PBE0-D3(BJ) gives the gas-phase reaction B(OMe)3 → BH(OMe)2 + HCHO (remark: not checked against measurements) an activation enthalpy at 298 K (one step) of 302.6 kJ/mol and an activation entropy at 298 K and 1 bar (one step) of 2 J/(mol K).
r²SCAN+rVV10 predicts that a shorted capacitor of polar (Pca21) Hf0.5Zr0.5O2 (001) between W(110) electrodes (8 cation planes thick, ordered alloy, at -1% biaxial strain, bcc W strained to fit the film, abrupt single-domain model, polarization counted from cubic fluorite) (remark: the same calculation in HSE06 missed its lab check) has an electron barrier (interface that the polarization points away from) of 1.69 eV, an electron barrier (interface that the polarization points toward) of 1.91 eV, a hole barrier (interface that the polarization points away from) of 2.95 eV and a hole barrier (interface that the polarization points toward) of 2.72 eV.
scalar-relativistic MP2 gives an isolated neutral Al–Co atom pair (lowest electronic state found, classical scattering by the repulsive part of the potential, by centre-of-mass energy) (remark: not checked against measurements; less sure, as one determinant describes the pair poorly; far from CCSD(T), as second order isn't enough) a momentum-transfer cross section (at 100 eV) of 2.82 Å², a momentum-transfer cross section (at 300 eV) of 1.70 Å², a momentum-transfer cross section (at 1000 eV) of 0.812 Å² and a momentum-transfer cross section (at 3000 eV) of 0.371 Å².
ωB97M-V//ωB97X-D3(BJ) gives dissociative electron capture by gaseous ClF2 to give ClF + F⁻ (remark: not checked against measurements) a thermochemical threshold energy at 0 K of -2.59 eV.
transition-state theory on PBEsol with r²SCAN+rVV10's prefactor predicts that the Mo monomer on W(110) with a quarter of the first-layer atoms replaced by In (remark: not checked against measurements; the added element's arrangement is assumed) has a rate per path of hopping in the easiest direction (25 °C) of 1.1e-25 s⁻¹, a rate per path of hopping in the easiest direction (100 °C) of 4.8e-18 s⁻¹, a rate per path of hopping in the easiest direction (250 °C) of 2.5e-09 s⁻¹ and a rate per path of hopping in the easiest direction (400 °C) of 0.00017 s⁻¹.
DFT-r2SCAN predicts that Cu migration by the interstitial mechanism in diamond cubic Si (Fd-3m) (path: the lowest for long-range travel, charge +1) has a migration barrier of 0.06 eV.
B3LYP-D4/C-PCM gives the second transition state in the aqueous cleavage of the Si-N bond of SiF3-NHSiH3 (a cluster model of silicon nitride) by HF2⁻ with NH4⁺ (3 further explicit waters, etchant at 1 mol/L, its parts already together, associative path; at this point: 2 H transfers) a Si-N distance (bond to the leaving group) of 1.781 Å and a magnitude of the imaginary frequency of 997 cm-1.
RPBE//PBE0-D3(BJ) predicts that the gas-phase reaction CH3CH2CH2N(CH3)CH3 → HN(CH3)2 + CH3CHCH2 (remark: not checked against measurements) has a reaction enthalpy at 298 K of 34.9 kJ/mol.
DFT-r2SCAN gives a Ga atom (neighbours O at 1.86, 1.87 and 1.87 Å; nearest metal Ga at 2.94 Å; 1.53 Å from the defect) with the most spin in its sphere at an O vacancy (charge +1; the missing O was bonded to 2 Ga and 1 Zn; nearest metals Ga at 1.5 Å, Zn at 2.3 Å, Ga at 2.4 Å, Ga at 3.0 Å and Zn at 3.5 Å) in amorphous Ga-Zn oxide (Ga:Zn = 5:1) (remark: a learned potential made the glass; this form is never the stable one in HSE06) a net s spin on the atom (in its PAW sphere) of 0.144 electrons, a net p spin on the atom (in its PAW sphere) of 0.138 electrons and a net d spin on the atom (in its PAW sphere) of 0.001 electrons.
PBEsol on rescaled r²SCAN geometries predicts that a helium interstitial (He_i) in Ir (iridium) (Fm-3m) (most stable site, He taken from He gas) (remark: not checked against measurements) has a solution energy (without zero-point energy) of 6.53 eV and a solution energy (with zero-point energy from r2SCAN) of 6.64 eV.
r²SCAN on r²SCAN+rVV10 geometries predicts that Ga_Zn at the 180° (11-20) domain wall in wurtzite ZnO (the armchair inversion boundary, charge +1, one defect per 116 Å² of wall, wall moving held flat) (remark: not checked against measurements; uncorrected for its images' field, which can attract the wall) has a barrier for the wall to step through the defect (easier direction) of 1.014 eV, a barrier for the wall to step through the defect (harder direction) of 1.014 eV, a highest overall climb for the wall to pass the defect (easier direction) of 1.033 eV and a highest overall climb for the wall to pass the defect (harder direction) of 1.033 eV.
ωB97X-D3(BJ) gives gaseous Al(CF3)Cl⁻ (singlet, anion of: chloro(trifluoromethyl)aluminium) a Hirshfeld charge on the Al atom of -0.12 e, a Hirshfeld charge on the trifluoromethyl ligand of -0.49 e and a Hirshfeld charge on the Cl atom of -0.40 e.
rev-vdW-DF2 gives the reaction SiH3OC(CH3)(CHC(CH3)(O))* → acac* + SiH3* on Si-terminated PtSi(011) (axes b < a < c) (acac: acetylacetonate) (remark: this method missed its lab check; a lower, chelated state may have been missed; the saddle is mainly another motion than the bond's breaking) an activation barrier from the adsorbed reactant of 1.14 eV.
r²SCAN on HSE06 geometries predicts that a silicon substitutional on aluminum (Si_Al) in 2H-aluminium nitride (charge 0, spin 1/2, about Cs symmetry, nucleus: Al with 4 N at 1.88 to 1.95 Å, 2.85 Å from the atom with the most spin, mean of 2 alike) (remark: this charge is never the stable one; the isotropic part lacks core polarization) has an isotropic ²⁷Al hyperfine coupling a of 9.71 MHz and an axial ²⁷Al hyperfine coupling b (A∥ = a + 2b) of 7.76 MHz.
HISS predicts that a cobalt substitutional on silicon (Co_Si) in zinc-blende SiGe (an ordered alloy, net spin 2 μB at charge -1 and 3 μB at charge -2) (remark: such values missed their lab check) has a vertical emission energy if radiative (electron capture at charge -1) of 0.52 eV, a vertical photoionization energy (electron release from charge -2) of 0.76 eV, a vertical emission energy if radiative (hole capture at charge -2) of 0.59 eV and a vertical photoionization energy (hole release from charge -1) of 0.83 eV.
r²SCAN+rVV10 gives Ta(NtBu)(NEt2)3 adsorbed on 4H-SiC(0001), with one OH on each top Si atom (coverage 0.56 per nm², intact) (remark: an idealized termination) a shortest nonbonded distance from adsorbate C to surface H of 2.56 Å.
transition-state theory on rev-vdW-DF2//r²SCAN+rVV10 predicts that HfCl4 adsorbed on a full inhibitor layer of methanesulfonic acid (bound by MeSO3H + OH* → CH3SO3* + H2O; 3.4 per nm²) on amorphous SiO2 with 4.1 OH/nm² (1.45 nm² cell) (remark: not checked against measurements; one patch of a glass that a learned potential made; the slab has a lower form; with estimated vibrations) has a Arrhenius activation energy of molecular desorption (250 °C) of 0.95 eV, a log10 of the rate constant of molecular desorption in s⁻¹ (150 °C) of 7.4, a log10 of the rate constant of molecular desorption in s⁻¹ (250 °C) of 9.6 and a log10 of the rate constant of molecular desorption in s⁻¹ (350 °C) of 11.0.
rev-vdW-DF2 gives Al(CH3)F2 adsorbate on Al3Ta(110), Al-terminated a shortest bond from adsorbate Al to surface Ta of 2.81 Å, a shortest bond from adsorbate Al to surface Al of 2.87 Å, a shortest bond from adsorbate F to surface Al of 1.89 Å, a Al-C bond length within the adsorbate of 1.96 Å, a C-H bond length within the adsorbate of 1.10 Å and a Al-F bond length within the adsorbate of 1.86 Å.
HSE06 on r²SCAN geometries gives an In atom (neighbours O at 2.12, 2.15, 2.15, 2.17 and 2.34 Å; nearest metal In at 3.13 Å; 2.12 Å from the defect) with the most spin in its sphere at an O vacancy (charge +1; the missing O was bonded to 3 In and 1 Zn; nearest metals In at 2.1 Å, In at 2.3 Å, Zn at 2.6 Å, In at 2.7 Å and Zn at 2.9 Å) in In-Ga-Zn oxide (amorphous, 3:1:1 metal atomic ratio) (remark: a learned potential made the glass; it may ionize in a larger cell; this form is never the stable one in HSE06) a net s spin on the atom (in its PAW sphere) of 0.056 electrons, a net p spin on the atom (in its PAW sphere) of 0.027 electrons and a net d spin on the atom (in its PAW sphere) of 0.007 electrons.
DFT-PBEsol predicts that interstitial C at the basal ⟨a⟩ edge dislocation in Ru (P63/mmc) (Burgers vector 1/3⟨11-20⟩, line along ⟨1-100⟩, glide plane (0001), one defect per 9.3 Å of line) (remark: the same calculation in r2SCAN missed its lab check in other metals) has a binding energy to the dislocation (positive if they attract) of 1.79 eV.
transition-state theory on RPBE with PBEsol's prefactor predicts that a lone W adatom on stepped Rh(111) at the B step (triangular microfacet) (remark: the same calculation in r2SCAN+rVV10 missed its lab check on barriers; the adatom is metastable, as it's lower once it enters or rearranges the surface; the prefactor is assumed, and may be tenfold off) has a rate per path of descending the step by exchange (25 °C) of 1.2e+11 s⁻¹.
DFT-r2SCAN gives O substituting for N in a TaN(001)/monoclinic HfO2(001)/TaN(001) stack (4.3 Å inside the electrode from interface 1, at a site bonded to 6 Ta, 7.5×10¹³ per cm²) (remark: one site in one model; unstable Bader basins) a Bader charge of the O atom of -1.42 e.
rev-vdW-DF2 with HSE06 band edges gives Na on Li's site in ferroelectric LiTaO3 (R3c) (with the pure elements as reservoirs) (remark: not checked against measurements) a formation energy with Fermi level in mid gap of 0.91 eV and a most stable charge with Fermi level in mid gap of 0.00 e.
r²SCAN+rVV10 predicts that an unsupported 5-cation-layer (111) slab cleaved from ferroelectric o-Hf0.5Zr0.5O2 (Pca21) (polar axis c, Hf and Zr in alternate planes, at +3% biaxial strain, with 1 × (OH⁻ added on the positive face and H⁺ added on the negative face) per 48 Å² cell) (remark: not checked against measurements) has an energy of the equally strained crystal that it was cut from relative to the bulk monoclinic (P21/c) phase without strain of 100.4 meV per cation.
transition-state theory on r²SCAN+rVV10 gives a single Mo adatom on Mo(110) with 25% of the surface-layer atoms replaced by Ge (remark: not checked against measurements; the added element's arrangement is assumed; the prefactor is assumed, and may be tenfold off) a rate per path of exchange with a surface atom (25 °C) of 1100 s⁻¹, a rate per path of exchange with a surface atom (100 °C) of 80000 s⁻¹, a rate per path of exchange with a surface atom (250 °C) of 1e+07 s⁻¹ and a rate per path of exchange with a surface atom (400 °C) of 1.5e+08 s⁻¹.
RPBE//rev-vdW-DF2 gives CH3C(O)CC(CH3)O* + H* formation from acetylacetonate (acac*) on Al/Rh-terminated RhAl(110) (acac: acetylacetonate) (remark: not checked against measurements) a reaction energy (each species adsorbed separately) of -0.39 eV.
DFT (LDA) gives polar orthorhombic (Pca2_1) ZrO2, Al on 6.25% of cation sites, Ce on 3.12% of cation sites, compensating O vacancies on 1.56% of O sites (stress-free, one quasi-random Zr29Al2CeO63 cell, uniform polarization reversal through the tetragonal structure) (remark: not checked against measurements) a switching barrier of 26.3 meV per formula unit, an energy of the reversed state relative to the start, with the dopants left in place of 18.1 meV per formula unit and a spontaneous polarization (half the charge switched along c) of 46.6 μC/cm².
ωB97M-V/SMD//B3LYP-D4 predicts that the aqueous cleavage of the Si-O bond of Si(OSiH3)2Cl-OSiH3 (a cluster model of SiO2) by HF2⁻ (3 further explicit waters, etchant at 1 mol/L, associative path) (remark: this method missed its lab check) has an electronic energy of the product complex relative to the separated reactants of -87.1 kJ/mol.
LAK on r²SCAN geometries predicts that diamond-structure Si (Fd-3m) in which Sb replaces 1.85% of the atoms (N_Sb = 9.2×10²⁰ cm⁻³) (periodic array of neutral dopants, at the undoped r2SCAN lattice, no spin-orbit coupling) (remark: the same calculation in HSE06 missed its lab check) has a Fermi level above the valence band edge of 1.367 eV, an optical effective mass of the electrons of 0.380 m_e and a unscreened plasma energy of 1.82 eV.
r²SCAN+rVV10 gives a regular Hf-O bond near the interface of amorphous HfO2 on amorphous In2O3 (2.0 Å into the amorphous HfO2 from interface 1, total charge 0, reaction: Hf-O + H2 → Hf-H + H-O) (remark: one path at one site in one model; may include a change elsewhere in the stack; not checked against measurements) an energy of the initial state relative to the neutral site alone and H2 in the gas of 0.61 eV, an energy of the transition state relative to the neutral site alone and H2 in the gas of 1.43 eV and an energy of the final state relative to the neutral site alone and H2 in the gas of 0.92 eV.
DFT-r2SCAN predicts that D022 Al3Ti(112) with a flat, clean surface (primitive surface cell) has a relaxation of the top interlayer spacing (negative if it contracts) of -0.2 %.
r²SCAN+rVV10//rev-vdW-DF2 predicts that the reaction MoH* → Mo* + H* on Si-terminated tetragonal MoSi2(112) (remark: this method puts whole depositions too far uphill) has a reaction energy (each species adsorbed separately) of -0.07 eV.